Computed values

## Au2Al2SeS3 in P1, #1
HSE06 results
density: 6.606 g/cm3
avg. NN distance rNN: 2.361 Å
a-axis length: 3.610 Å
b-axis length: 6.221 Å
c-axis lattice parameter: 7.030 Å
average nearest-neighbor distance around S (CN = 4): 2.406 Å

## Zr2N2O in I4/mmm, #139
PBEsol results
lowest q = 0 optical phonon frequency ν_opt (minus sign if imaginary): 163.2 cm⁻¹